DFT results

formula, symmetry, system, method, metastable charge-state transition level (2+/+) referenced to the VBM [eV], metastable charge-state transition level (-/2-) referenced to the VBM [eV], metastable charge-state transition level (2-/3-) referenced to the VBM [eV]
monoclinic hafnium oxide, P21/c, complex of a Ba atom occupying a Hf lattice site and a N atom occupying an O lattice site, DFT (r2SCAN), 1.25, 2.61, 2.09